Relaxed structures from a DFT study of these cases:
- an O vacancy with 2 N in place of 2 O beside it near the interface of amorphous HfO2 on amorphous SiO2
- an O vacancy near the interface of amorphous HfO2 on amorphous SiO2

They can include metastable forms and reference structures, such as a clean host or a free molecule. Learned potentials proposed many of the starting structures, and made any amorphous part.

A periodic cell (Hf40N2O147Si35), relaxed in r2SCAN:
224
Lattice="11 0 0 0 11 0 0 0 24.3671" pbc="T T T"
O 6.967 3.695 0.045
Hf 8.036 7.348 0.145
Si 7.935 2.383 0.154
Hf 3.296 10.791 0.191
O 0.688 8.76 0.501
O 1.18 3.244 0.555
O 6.968 1.27 0.912
Hf 4.316 7.644 0.887
O 9.256 2.814 1.036
Hf 10.59 4.632 1.127
O 1.631 0.236 1.208
O 6.238 8.011 1.232
O 9.017 8.706 1.416
Hf 10.779 10.424 1.359
O 8.724 5.811 1.454
Hf 7.234 10.065 1.486
O 3.954 0.894 1.864
O 3.375 9.26 1.943
O 8.952 0.143 1.97
Hf 2.154 2.052 2.058
O 0.669 5.862 2.274
O 4.195 3.41 2.484
O 3.477 6.725 2.468
Hf 5.638 1.964 2.651
O 0.132 1.351 2.755
O 5.814 10.769 2.929
O 7.359 3.02 2.971
O 0.233 9.155 2.979
Hf 9.239 1.894 3.065
O 9.834 4.115 3.197
Hf 7.929 4.975 3.2
Hf 1.699 7.688 3.252
O 7.542 9.129 3.326
O 1.503 3.402 3.411
Hf 9.368 8.296 3.42
Hf 3.743 10.456 3.534
Hf 4.065 5.099 3.623
O 6.016 5.535 3.644
O 2.502 0.965 3.907
Hf 0.439 4.992 4.287
O 8.388 6.675 4.285
O 8.181 0.614 4.36
O 10.983 7.138 4.404
O 5.302 1.641 4.586
O 2.25 5.973 4.56
O 2.794 8.741 4.577
Hf 6.694 10.12 4.839
Hf 1.19 1.987 5.06
O 10.088 2.296 5.097
O 3.964 3.898 5.271
O 9.312 9.121 5.315
O 4.695 10.161 5.283
O 7.704 4.433 5.428
O 6.184 8.198 5.538
O 4.506 6.337 5.594
O 0.375 0.16 5.726
Hf 6.612 6.212 5.717
O 1.365 3.893 5.804
O 10.229 5.319 5.938
Hf 9.312 0.301 6.008
Hf 9.938 7.332 6.238
Hf 4.233 8.344 6.224
Hf 4.462 2.209 6.311
Hf 9.194 3.632 6.532
Hf 2.836 5.186 6.545
O 2.487 1.581 6.65
O 7.379 10.63 6.688
O 8.107 6.891 6.986
O 0.514 8.276 7.047
O 8.525 1.822 7.087
Hf 0.898 10.287 7.421
O 4.953 0.536 7.512
O 6.056 2.773 7.483
O 3.355 6.942 7.653
O 3.55 3.715 7.835
O 1.223 5.697 7.811
O 9.886 10.487 7.833
O 0.115 3.129 7.936
O 5.984 5.752 7.933
O 2.724 9.527 7.87
Hf 6.938 0.978 8.11
O 5.044 8.735 8.093
O 8.935 4.402 8.34
Hf 1.918 2.448 8.639
Hf 1.642 7.522 8.662
O 0.941 0.658 8.895
Hf 7.901 6.157 8.897
O 9.839 6.762 9.007
Hf 4.242 10.466 8.964
Hf 5.37 4.039 9.073
Hf 10.9 4.736 9.153
Hf 4.837 7.149 9.435
O 3.485 1.404 9.503
O 8.419 1.261 9.615
O 0.493 9.095 9.622
O 6.241 10.579 9.566
Hf 10.145 0.013 9.838
O 6.884 7.595 9.815
O 7.115 4.635 10.059
N 4.258 5.255 10.24
O 2.986 7.528 10.225
O 5.871 2.431 10.272
N 1.577 3.768 10.255
O 0.852 6.333 10.269
Hf 8.093 2.968 10.68
O 9.101 9.405 10.655
Hf 10.412 7.761 10.797
O 9.873 3.914 10.854
Hf 7.099 9.378 10.94
O 10.618 1.242 11.233
O 5.071 8.519 11.152
Hf 2.576 5.666 11.275
O 3.908 10.7 11.256
Hf 4.236 1.707 11.408
O 8.866 6.71 11.643
Hf 0.423 2.955 11.867
Si 4.178 9.389 12.196
O 7.286 10.911 12.158
O 2.522 2.161 12.367
O 7.823 2.484 12.522
O 0.447 7.568 12.477
O 7.18 8.204 12.872
O 2.87 8.795 12.916
O 5.409 1.563 12.955
Si 6.989 1.203 13.078
O 0.843 4.55 13.117
O 3.405 6.021 13.077
Si 8.333 7.036 13.114
O 5.182 9.745 13.435
O 0.41 2.046 13.728
Si 1.919 1.594 13.823
O 2.114 0.011 13.866
O 7.675 5.826 13.948
Si 0.035 7.596 14.035
O 9.421 7.799 14.04
Si 6.17 8.666 14.122
Si 2.228 9.475 14.262
Si 4.273 6.093 14.419
O 5.373 7.318 14.436
O 7.434 0.91 14.6
O 9.609 4.258 14.566
O 4.981 4.64 14.644
Si 0.196 4.691 14.611
O 0.803 8.863 14.676
O 0.36 6.286 14.908
O 2.827 2.253 14.958
Si 8.281 4.938 15.178
O 7.106 9.358 15.24
O 3.224 9.297 15.514
Si 7.699 10.821 15.738
O 7.163 3.921 15.772
O 3.506 6.386 15.838
Si 5.552 3.929 15.995
O 0.738 3.96 15.955
O 9.254 10.877 16.215
O 5 2.432 16.286
Si 3.446 2.009 16.422
O 8.717 5.921 16.395
O 0.349 1.422 16.842
O 3.201 0.505 16.909
Si 3.361 9.922 16.991
O 6.873 0.206 17.065
Si 0.945 2.927 17.179
O 4.961 4.753 17.276
Si 4.268 6.225 17.267
Si 10.044 0.631 17.424
O 2.545 2.885 17.444
O 5.565 7.176 17.474
O 4.827 9.661 17.547
Si 8.917 5.81 17.99
O 2.368 9.169 18.013
O 9.159 1.761 18.201
Si 6.157 10.283 18.155
O 3.218 6.628 18.428
O 8.799 4.282 18.463
O 10.284 6.529 18.452
O 0.226 3.364 18.57
O 7.044 9.002 18.591
O 10.384 10.551 18.589
O 7.761 6.533 18.799
Si 6.504 7.485 18.751
Si 9.688 3.071 19.004
Si 2.601 7.983 19.099
O 5.873 0.173 19.461
O 1.208 7.637 19.758
Si 10.672 7.229 19.857
Si 9.843 10.192 20.081
O 5.778 7.192 20.159
O 9.836 8.581 20.202
O 3.571 8.517 20.301
O 8.354 10.755 20.373
Si 6.93 0.462 20.641
O 9.539 2.908 20.618
O 7.09 2.054 20.763
O 10.469 6.165 21.072
Si 4.606 7.617 21.171
O 10.815 10.905 21.171
Si 8.235 2.847 21.581
O 3.795 6.33 21.716
O 7.691 4.319 21.951
O 6.268 10.912 22.005
O 5.323 8.466 22.372
Si 0.367 0.359 22.613
O 0.941 1.894 22.559
Si 10.65 6.583 22.633
O 1.01 7.525 22.599
O 5.119 4.28 22.654
O 2.525 4.141 22.78
Si 3.791 5.184 22.877
O 1.673 10.311 22.91
O 8.451 2.054 23
Si 6.11 9.715 23.045
Si 6.617 4.649 23.129
O 9.393 7.434 23.123
Si 1.932 2.804 23.484
Si 1.526 8.721 23.524
O 6.746 6.173 23.566
O 10.778 5.34 23.675
O 7.499 9.341 23.786
O 10.399 0.097 23.851
O 3.12 8.676 23.876
O 3.082 1.787 24.025
O 3.872 5.965 24.284
O 5.264 10.243 24.348

A periodic cell (Hf40N2O147Si35, charge -1, net moment 1 μB), relaxed in r2SCAN:
224
Lattice="11 0 0 0 11 0 0 0 24.3671" pbc="T T T"
O 7 3.71 0.035
Si 7.957 2.394 0.167
Hf 8.047 7.358 0.168
Hf 3.325 10.801 0.192
O 1.227 3.259 0.546
O 0.788 8.771 0.571
O 6.985 1.284 0.901
Hf 4.326 7.634 0.898
O 9.277 2.821 1.047
O 1.649 0.295 1.196
Hf 10.592 4.614 1.152
O 6.247 8.013 1.209
O 9.04 8.725 1.4
Hf 10.812 10.462 1.392
O 8.725 5.834 1.485
Hf 7.247 10.095 1.477
O 3.967 0.922 1.851
O 3.438 9.303 1.882
O 8.967 0.161 1.961
Hf 2.19 2.097 2.081
O 0.665 5.865 2.263
O 4.154 3.415 2.5
O 3.455 6.727 2.462
Hf 5.631 1.982 2.662
O 0.125 1.353 2.774
O 5.83 10.793 2.906
O 7.361 3.031 2.961
O 0.212 9.182 2.995
Hf 9.224 1.895 3.087
O 9.82 4.12 3.209
Hf 7.906 4.99 3.243
Hf 1.653 7.676 3.216
O 7.533 9.127 3.29
O 1.471 3.425 3.411
Hf 9.351 8.307 3.404
Hf 3.745 10.477 3.507
O 5.993 5.531 3.638
Hf 4.032 5.113 3.678
O 2.498 0.988 3.905
O 8.16 0.607 4.345
Hf 0.404 5.007 4.299
O 8.388 6.693 4.328
O 10.95 7.141 4.376
O 2.772 8.769 4.471
O 5.267 1.658 4.563
O 2.209 5.992 4.57
Hf 6.686 10.088 4.842
Hf 1.144 1.978 5.053
O 10.03 2.286 5.113
O 4.702 10.164 5.226
O 3.85 3.87 5.279
O 9.27 9.124 5.299
O 7.691 4.448 5.404
O 6.169 8.162 5.467
O 4.493 6.277 5.588
O 0.298 0.139 5.655
O 1.264 3.902 5.806
Hf 6.568 6.215 5.766
Hf 9.226 0.328 6.044
O 10.198 5.332 5.966
Hf 9.851 7.322 6.203
Hf 4.159 8.354 6.166
Hf 4.399 2.165 6.304
Hf 9.149 3.622 6.531
O 2.394 1.609 6.635
Hf 2.745 5.144 6.581
O 7.318 10.651 6.682
O 8.426 1.837 7.123
O 8.09 6.86 7.075
O 0.473 8.097 7.11
Hf 0.869 10.14 7.247
O 5.946 2.879 7.386
O 2.805 9.687 7.351
O 4.907 0.545 7.521
O 3.188 6.998 7.484
O 9.839 10.383 7.767
O 3.425 3.644 7.869
O 5.104 8.717 7.94
O 0.03 3.041 7.952
O 1.236 5.539 7.993
O 5.914 5.764 7.963
Hf 6.798 1.039 8.155
O 8.827 4.343 8.327
O 0.941 0.473 8.733
Hf 1.838 2.29 8.685
Hf 1.657 7.428 8.761
Hf 4.074 10.291 8.922
Hf 7.845 6.037 8.963
Hf 5.16 4.064 9.065
Hf 10.826 4.591 9.217
O 9.822 6.529 9.251
Hf 4.842 7.265 9.423
O 3.422 1.268 9.525
O 0.443 8.98 9.584
O 8.408 1.188 9.682
O 3.184 8.454 9.689
O 6.119 10.522 9.653
Hf 10.127 10.853 9.744
O 5.952 2.265 9.82
O 6.913 7.575 9.834
N 3.925 5.526 10.032
O 6.908 4.599 10.155
N 1.301 3.511 10.376
O 1.092 6.337 10.489
O 9.066 9.271 10.575
Hf 7.814 2.83 10.757
O 9.596 3.823 10.777
Hf 10.42 7.698 10.866
Hf 7.07 9.32 10.958
O 10.931 0.945 11.115
Hf 4.479 1.621 11.251
O 5.116 8.336 11.302
O 3.928 10.612 11.27
Hf 2.466 5.054 11.378
Hf 10.921 2.711 11.934
O 8.967 6.66 11.872
Si 4.176 9.315 12.2
O 6.302 1.988 12.301
O 7.599 10.74 12.261
O 3.034 2.124 12.494
O 8.75 2.155 12.506
O 0.365 7.871 12.566
Si 7.549 1.149 12.995
O 0.823 4.395 13.022
O 7.23 8.19 12.956
O 2.938 8.681 13.019
O 3.382 5.789 13.075
Si 8.386 7.067 13.293
O 5.225 9.797 13.39
O 0.591 1.89 13.642
Si 2.141 1.564 13.745
O 2.302 10.97 13.885
O 7.68 5.871 14.122
Si 0.057 7.683 14.121
Si 6.142 8.673 14.114
O 9.439 7.825 14.276
Si 2.329 9.445 14.333
Si 4.27 6.033 14.38
O 5.294 7.333 14.353
O 9.627 4.232 14.48
Si 0.226 4.668 14.518
O 7.456 0.954 14.59
O 5.075 4.638 14.679
O 0.441 6.256 14.77
O 0.913 8.855 14.842
O 2.832 2.251 15.021
Si 8.345 4.887 15.229
O 7.037 9.385 15.267
O 3.337 9.31 15.596
Si 7.641 10.844 15.744
O 7.221 3.878 15.839
O 3.513 6.341 15.81
O 0.737 3.944 15.88
Si 5.602 3.944 16.048
O 9.181 10.887 16.271
O 4.997 2.471 16.366
Si 3.441 2.037 16.478
O 8.917 5.766 16.454
O 0.303 1.442 16.834
O 6.751 0.272 17.015
O 3.208 0.535 16.986
Si 0.916 2.948 17.136
Si 3.355 9.95 17.071
Si 4.302 6.27 17.228
O 5.031 4.813 17.309
Si 10.014 0.651 17.447
O 5.585 7.259 17.378
O 2.505 2.917 17.47
O 4.769 9.691 17.751
O 2.311 9.192 18.044
Si 8.957 5.783 18.057
O 9.136 1.785 18.231
Si 6.147 10.354 18.18
O 3.264 6.685 18.397
O 0.173 3.429 18.502
O 10.323 6.492 18.522
O 7.081 9.081 18.533
O 10.395 10.579 18.603
O 8.732 4.308 18.654
O 7.779 6.622 18.689
Si 6.518 7.564 18.665
Si 9.683 3.084 19.045
Si 2.616 8.002 19.111
O 5.941 0.255 19.483
O 1.256 7.588 19.8
Si 10.713 7.218 19.908
O 5.789 7.255 20.069
Si 9.886 10.199 20.102
O 9.891 8.587 20.21
O 3.578 8.543 20.312
O 8.398 10.753 20.405
Si 6.995 0.501 20.669
O 9.635 2.881 20.66
O 7.176 2.089 20.774
O 10.486 6.166 21.121
Si 4.65 7.644 21.139
O 10.87 10.906 21.178
Si 8.318 2.863 21.613
O 3.869 6.337 21.686
O 7.772 4.337 21.963
O 6.314 10.958 22.018
O 5.387 8.5 22.314
Si 0.404 0.353 22.634
O 0.967 1.892 22.575
O 5.175 4.286 22.619
O 1.026 7.522 22.648
Si 10.661 6.589 22.681
O 2.571 4.143 22.756
Si 3.842 5.187 22.851
O 1.704 10.302 22.93
O 8.505 2.06 23.023
Si 6.145 9.739 23.035
Si 6.665 4.663 23.117
O 9.415 7.46 23.15
Si 1.98 2.808 23.48
O 6.781 6.189 23.538
Si 1.573 8.716 23.559
O 10.769 5.332 23.701
O 3.175 8.66 23.846
O 7.524 9.355 23.782
O 10.423 0.067 23.854
O 3.14 1.789 23.977
O 3.913 5.961 24.258
O 5.291 10.275 24.321

A periodic cell (Hf40N2O147Si35, charge -1, net moment 1 μB), relaxed in r2SCAN:
224
Lattice="11 0 0 0 11 0 0 0 24.3671" pbc="T T T"
O 6.933 3.635 0.112
Si 7.918 2.33 0.196
Hf 7.997 7.359 0.164
Hf 3.302 10.792 0.186
O 1.147 3.295 0.52
O 0.722 8.778 0.585
Hf 4.284 7.626 0.861
O 6.985 1.213 0.963
O 9.257 2.773 1.028
Hf 10.54 4.618 1.134
O 1.643 0.295 1.236
O 6.196 8.058 1.229
O 8.661 5.734 1.341
O 8.938 8.623 1.511
Hf 10.827 10.461 1.465
Hf 7.248 10.06 1.552
O 4.02 0.908 1.791
O 3.474 9.323 1.84
O 8.978 0.117 2.04
Hf 2.272 2.151 1.979
O 0.533 5.936 2.294
O 3.38 6.727 2.419
O 4.123 3.378 2.467
Hf 5.619 1.956 2.7
O 0.115 1.39 2.835
O 7.342 2.985 2.961
O 0.173 9.126 3.037
O 5.822 10.808 2.975
Hf 9.199 1.894 3.115
Hf 7.813 4.988 3.073
O 9.754 4.131 3.151
Hf 1.6 7.632 3.242
O 1.482 3.499 3.299
O 7.541 9.209 3.424
O 5.905 5.512 3.485
Hf 3.745 10.468 3.488
Hf 3.963 5.101 3.624
Hf 9.309 8.305 3.583
O 2.529 1.023 3.76
O 8.28 6.63 4.147
Hf 0.32 4.985 4.293
O 2.802 8.754 4.423
O 8.217 0.617 4.458
O 2.165 5.975 4.544
O 5.302 1.688 4.641
O 10.959 7.135 4.555
Hf 1.098 2.001 4.85
Hf 6.669 10.163 4.958
O 9.994 2.417 5.097
O 3.808 3.881 5.255
O 7.472 4.407 5.336
O 4.662 10.183 5.267
O 0.278 0.181 5.462
O 4.468 6.278 5.513
O 6.173 8.192 5.458
O 9.289 9.048 5.499
Hf 6.579 6.24 5.704
O 1.236 3.86 5.761
O 10.055 5.224 5.882
Hf 9.3 0.256 6.124
Hf 4.179 8.301 6.102
Hf 4.357 2.222 6.34
O 2.402 1.397 6.363
Hf 8.921 3.651 6.41
Hf 2.699 5.127 6.545
Hf 10.133 7.263 6.458
O 7.409 10.619 6.798
O 8.177 6.783 6.953
O 8.489 1.827 7.114
O 0.43 8.674 7.138
Hf 1.343 10.742 7.112
O 2.814 9.427 7.296
O 5.902 2.927 7.512
O 0.898 6.071 7.503
O 3.303 6.87 7.609
O 4.821 0.687 7.654
O 10.491 0.067 7.927
O 3.371 3.701 7.863
O 5.947 5.853 7.888
O 5.102 8.752 7.877
Hf 6.867 1.107 8.265
O 0.588 3.233 8.261
O 9.001 4.299 8.361
Hf 1.683 7.829 8.483
O 2.257 0.411 8.874
Hf 7.83 6.11 8.864
Hf 4.105 10.27 8.885
O 9.814 6.791 9.059
Hf 5.123 3.939 9.203
Hf 0.027 4.855 9.188
Hf 4.853 7.239 9.317
Hf 1.972 2.411 9.405
O 6.158 10.502 9.521
O 8.576 0.96 9.635
O 6.952 7.675 9.69
O 3.222 8.482 9.701
O 0.474 9.171 9.807
Hf 10.297 10.949 9.873
O 6.956 4.645 10.002
O 6.255 2.245 10.113
O 3.891 2.555 10.147
Hf 8.21 3.021 10.137
O 1.136 6.543 10.073
N 4.056 5.54 10.201
O 0.366 1.494 10.536
N 1.437 3.963 10.746
O 9.817 4.184 10.732
Hf 10.434 7.718 10.786
O 9.145 9.411 10.807
Hf 7.106 9.401 10.854
O 5.19 8.407 11.211
O 4.046 10.718 11.15
Hf 2.453 5.626 11.422
Hf 4.943 1.549 11.612
O 8.831 6.708 11.619
O 7.009 0.124 11.998
Hf 10.982 3.022 12.004
O 8.805 2.177 12.128
Si 4.214 9.375 12.065
O 0.541 7.114 12.431
O 3.321 1.995 12.652
O 2.89 8.758 12.753
Si 7.575 1.384 12.889
O 6.25 2.317 12.932
O 7.213 8.257 12.864
Si 8.337 7.059 13.09
O 0.671 1.624 13.238
O 3.283 6.043 13.233
O 0.696 4.274 13.429
O 5.143 9.783 13.384
Si 2.193 1.501 13.687
O 9.517 7.809 13.913
O 7.717 5.871 13.998
Si 0.102 7.451 13.959
O 2.414 10.938 13.97
Si 6.154 8.711 14.064
Si 2.328 9.379 14.168
O 7.973 0.847 14.374
O 5.359 7.368 14.427
O 0.86 8.789 14.436
Si 4.247 6.145 14.493
O 4.964 4.697 14.68
O 9.523 4.191 14.804
Si 0.104 4.644 14.872
O 0.304 6.252 15.017
O 2.5 2.278 15.073
O 7.14 9.412 15.142
Si 8.196 4.975 15.278
O 3.207 9.082 15.488
Si 7.851 10.825 15.608
O 7.089 3.932 15.833
O 3.541 6.41 15.948
Si 5.472 3.908 15.998
O 4.88 2.408 16.172
O 0.644 3.996 16.244
O 9.324 10.758 16.297
Si 3.341 1.952 16.401
O 8.609 5.977 16.486
O 6.905 0.288 16.84
O 3.201 0.404 16.788
O 0.334 1.394 16.902
Si 3.419 9.828 16.901
Si 0.943 2.856 17.346
O 4.909 4.676 17.33
O 4.938 9.634 17.34
Si 4.307 6.186 17.359
Si 10.058 0.579 17.494
O 5.638 7.093 17.531
O 2.544 2.762 17.565
Si 6.251 10.307 17.94
O 2.505 9.131 18.033
Si 8.916 5.805 18.062
O 9.135 1.708 18.239
O 7.16 9.027 18.376
O 8.846 4.255 18.472
O 10.308 6.508 18.47
O 3.297 6.606 18.55
O 10.456 10.536 18.666
O 0.236 3.22 18.762
Si 6.59 7.548 18.75
O 7.804 6.54 18.934
Si 9.657 3.01 19.073
Si 2.653 7.978 19.162
O 5.949 0.172 19.262
O 1.219 7.659 19.745
Si 10.694 7.218 19.875
Si 9.85 10.164 20.127
O 5.858 7.45 20.176
O 9.836 8.553 20.225
O 8.354 10.729 20.323
O 3.554 8.525 20.409
Si 6.905 0.395 20.54
O 9.439 2.859 20.671
O 7.006 1.982 20.779
O 10.494 6.154 21.084
Si 4.648 7.632 21.218
O 10.759 10.876 21.257
Si 8.131 2.781 21.623
O 3.903 6.259 21.643
O 6.204 10.723 21.817
O 7.605 4.256 22.003
O 5.323 8.368 22.51
O 0.89 1.889 22.571
O 0.945 7.569 22.631
Si 0.326 0.355 22.687
O 2.478 4.14 22.698
O 5.072 4.204 22.738
Si 10.611 6.588 22.652
Si 3.764 5.157 22.847
O 8.365 1.977 23.024
Si 6.113 9.697 23.037
O 1.643 10.323 22.952
O 9.325 7.418 23.104
Si 6.564 4.6 23.212
Si 1.883 2.832 23.461
O 6.682 6.124 23.643
Si 1.502 8.735 23.569
O 10.758 5.349 23.681
O 7.5 9.374 23.803
O 10.382 0.087 23.938
O 3.102 8.669 23.851
O 3.039 1.849 24.053
O 3.774 5.966 24.231
O 5.25 10.352 24.241

A periodic cell (Hf40N2O147Si35, charge +4), relaxed in r2SCAN:
224
Lattice="11 0 0 0 11 0 0 0 24.3671" pbc="T T T"
Hf 8.019 7.336 0.039
Si 7.992 2.29 0.175
O 7.014 3.613 0.193
Hf 3.21 10.687 0.213
O 0.695 8.58 0.437
O 1.151 3.25 0.539
Hf 4.324 7.561 0.813
O 7.027 1.151 0.921
O 9.322 2.736 1.037
Hf 10.595 4.642 1.067
O 8.73 5.712 1.236
O 6.234 8.034 1.242
Hf 10.748 10.191 1.218
O 1.519 0.184 1.335
O 8.999 8.614 1.427
Hf 7.263 9.991 1.49
O 3.922 0.788 1.845
O 3.327 9.177 1.913
O 9.084 0.1 2.007
Hf 2.207 2.08 1.989
O 4.181 3.256 2.327
O 0.548 5.941 2.32
O 3.395 6.633 2.392
Hf 5.668 1.849 2.501
Hf 7.787 4.88 2.843
O 7.384 2.891 2.899
O 5.788 10.699 2.896
O 0.255 1.667 2.994
O 0.213 9.038 2.963
Hf 9.27 1.864 3.054
O 9.755 4.144 3.173
Hf 1.693 7.614 3.18
O 1.749 3.633 3.348
O 5.846 5.422 3.366
O 7.626 9.225 3.384
Hf 3.844 4.906 3.451
Hf 9.363 8.259 3.494
Hf 3.709 10.417 3.488
O 8.201 6.59 3.944
O 2.662 1.081 3.974
Hf 0.306 5.02 4.295
O 8.267 0.602 4.433
O 5.55 1.593 4.515
O 2.816 8.715 4.516
O 2.182 5.968 4.558
O 10.915 7.093 4.577
Hf 6.683 10.221 4.835
Hf 1.108 2.05 4.882
O 9.941 2.395 5.215
O 3.883 3.814 5.216
O 7.383 4.393 5.208
Hf 6.565 6.297 5.265
O 4.643 10.278 5.312
O 6.139 8.279 5.388
O 0.267 0.197 5.495
O 9.245 8.939 5.478
O 4.505 6.314 5.566
O 1.235 3.862 5.834
Hf 4.459 2.068 6.038
O 10.023 5.216 5.953
Hf 4.191 8.347 6.11
Hf 9.267 0.425 6.155
Hf 8.782 3.688 6.321
Hf 9.954 7.298 6.412
Hf 2.789 5.201 6.454
O 2.349 1.455 6.574
O 7.387 10.636 6.739
O 7.95 6.617 6.894
Hf 1.186 10.516 7.112
O 8.389 1.901 7.233
O 0.403 8.539 7.158
O 5.911 2.815 7.306
O 2.798 9.353 7.385
O 1.007 5.909 7.604
O 4.649 0.706 7.75
O 3.333 6.808 7.733
O 3.499 3.797 7.78
O 10.43 0.014 7.963
O 5.091 8.722 8.005
Hf 6.752 0.922 8.225
O 5.713 5.721 8.287
O 8.988 4.24 8.378
Hf 2.378 2.211 8.505
Hf 1.639 7.696 8.56
O 0.742 3.13 8.827
O 2.074 0.264 8.938
Hf 7.722 6.108 8.868
Hf 5.295 3.8 8.99
Hf 10.887 4.869 9.012
O 9.733 6.777 8.981
Hf 3.992 10.247 9.025
Hf 4.824 7.308 9.324
O 6.099 10.479 9.548
O 8.541 0.965 9.592
O 6.394 2.266 9.788
O 6.867 7.636 9.759
O 3.117 8.393 9.775
O 0.445 9.044 9.826
O 3.836 2.438 9.875
Hf 10.224 10.869 9.971
Hf 8.305 2.969 10.122
O 7.045 4.575 10.053
O 0.999 6.257 10.222
O 9.082 9.315 10.699
O 10.055 4.021 10.784
N 3.776 5.148 10.784
Hf 10.356 7.641 10.787
Hf 7.048 9.419 10.949
O 5.057 8.554 11.218
O 3.943 10.898 11.222
O 10.742 1.266 11.257
N 3.562 4.268 11.632
O 8.788 6.681 11.651
Hf 4.092 1.949 11.78
O 7.331 0.003 12.081
Hf 2.058 5.774 12.106
O 8.31 2.462 12.186
Si 4.162 9.555 12.163
Hf 10.356 2.792 12.434
O 0.485 7.21 12.524
O 2.345 1.955 12.576
O 5.753 2.015 12.808
Si 7.232 1.37 12.909
O 7.131 8.245 12.88
O 2.815 9.021 12.86
O 0.796 4.394 13.148
Si 8.261 7.062 13.115
O 5.185 9.912 13.395
O 3.223 6.436 13.48
O 1.424 10.893 13.888
Si 1.652 1.464 13.97
O 7.646 5.848 13.965
O 9.434 7.804 13.964
O 0.176 2.088 14.071
Si 10.998 7.439 14.092
Si 6.185 8.862 14.134
Si 2.1 9.507 14.265
O 7.731 1.133 14.425
O 9.533 4.135 14.383
O 5.386 7.562 14.625
Si 0.13 4.533 14.702
O 4.912 4.868 14.729
Si 4.272 6.367 14.713
O 0.888 8.577 14.729
O 0.253 6.117 14.944
O 2.696 1.893 15.09
Si 8.235 4.88 15.137
O 7.249 9.603 15.076
O 3.142 9.607 15.463
Si 7.884 0.029 15.609
O 7.092 3.89 15.682
Si 5.494 3.999 16
O 0.602 3.879 16.07
O 3.516 6.556 16.124
O 9.426 10.995 16.104
O 4.911 2.503 16.173
O 8.825 5.748 16.351
Si 3.429 1.963 16.532
O 7.067 0.387 16.946
O 0.486 1.376 16.994
Si 3.528 9.966 16.995
O 5.105 9.754 17.086
O 3.329 0.541 17.26
Si 0.97 2.906 17.329
O 5.034 4.782 17.349
Si 10.118 0.614 17.451
O 2.577 2.984 17.454
Si 4.282 6.215 17.524
O 5.476 7.266 17.73
Si 6.321 10.356 17.937
Si 8.961 5.761 17.974
O 2.752 9.042 18.047
O 9.229 1.746 18.215
O 10.329 6.507 18.385
O 7.193 9.067 18.408
O 8.818 4.262 18.519
O 10.344 10.451 18.548
O 0.254 3.353 18.704
O 3.22 6.459 18.708
O 7.783 6.543 18.686
Si 6.62 7.602 18.805
Si 9.695 3.045 19.072
Si 2.689 7.924 19.221
O 5.921 0.151 19.278
O 1.182 7.789 19.687
Si 10.691 7.225 19.791
Si 9.81 10.12 20.05
O 9.768 8.509 20.177
O 6.033 7.452 20.304
O 8.346 10.727 20.363
O 3.608 8.404 20.483
Si 6.881 0.373 20.558
O 9.478 2.84 20.667
O 7.01 1.958 20.813
O 10.514 6.114 20.977
O 10.826 10.819 21.117
Si 4.739 7.538 21.263
Si 8.166 2.751 21.607
O 4.044 6.132 21.669
O 6.153 10.694 21.833
O 7.646 4.218 22.049
Si 10.665 6.52 22.539
O 1.021 7.47 22.488
Si 0.342 0.282 22.561
O 0.901 1.821 22.562
O 5.323 8.29 22.608
O 2.526 4.047 22.732
O 5.111 4.068 22.85
Si 3.821 5.051 22.869
O 1.655 10.25 22.927
O 8.422 1.95 23.021
O 9.388 7.354 23.044
Si 6.063 9.676 23.047
Si 6.599 4.53 23.247
Si 1.536 8.624 23.447
Si 1.88 2.757 23.466
O 10.833 5.311 23.619
O 6.681 6.065 23.675
O 7.483 9.363 23.791
O 10.358 10.965 23.783
O 3.106 8.606 23.858
O 2.968 1.738 24.142
O 3.805 5.896 24.247
O 5.191 10.288 24.29
